Simulation summary

CuAgYLa (F4̄3m) | DFT-PBEsol | mean atomic volume 23 A^3/atom
Mg2MnCl6 (C2/m) | vdW-DF-C09 | net magnetic moment μ 0.6 μB/atom
Pt₂RhSc (P4/mmm), neutral platinum vacancy defect (v_Pt), 32-atom simulation cell | hybrid DFT (HSE06) | DOS near EF (about ±0.4 eV) 0.593 states/eV per atom
Ti₃Zr₂Ge₄ (P2₁/c) | DFT-PBEsol | Debye characteristic temperature from elastic data 483.9 K
AlZr₆Mg (P4/mmm), tin on the aluminum site (Sn_Al), sublattice concentration 1/4 | OFR2 (remark: doubtful: it includes the strain energy of another functional's geometry) | substitutional energy -0.4 eV
InZnLa (C2/m) | MACE-MPA-0 (machine-learned potential) | arithmetic mean of the Voigt and Reuss shear moduli 27.88 GPa | Hill Young's modulus EH 70.89 GPa | Voigt-Reuss-Hill Poisson ratio ν_VRH 0.271 | longitudinal sound velocity vl (polycrystalline) 3.591 km s⁻¹ | transverse elastic wave velocity in the polycrystal 2.012 km s⁻¹ | Debye characteristic temperature from elastic data 226.1 K
(0 1 0)-oriented AuBaSbTe₃ surface (P2₁/m), 6.7-Å-thick slab | HSEsol | electron affinity χ 3.5 eV
(1 1 0)-oriented SnPtMg₂ surface (P4/mmm), 8.9-Å-thick slab | DFT-PBEsol | work function φ 4.1 eV
(1 0 0)-oriented Ti₂Sc₂Ge₂N surface (I4/mmm), 4.0-Å-thick slab | hybrid DFT (HSE06) | DOS near EF (about ±0.2 eV) 0.593 states/eV per atom
wurtzite InAs, selenium on the indium site (Se_In), sublattice concentration 1/18 | DFT-PBEsol (remark: doubtful: the moment doesn't fit the electron count, so bands are partly filled on this k-mesh) | total magnetization of the cell 0.749 Bohr magnetons | largest local spin magnetic moment μ_spin 0.168 Bohr magnetons
InSc₄YN₆ (P3̄m1) | BEEF-vdW | computed largest energy gap near the Fermi level 0.458 eV | computed HOMO-LUMO energy gap ΔEHL 0.458 eV
Ga₉ZnMg₂ (P4/mmm), neutral magnesium vacancy defect (v_Mg), 24-atom supercell, referenced to the pure elements | SevenNet-0 (machine-learned potential) | defect formation enthalpy ΔHf 0.5 eV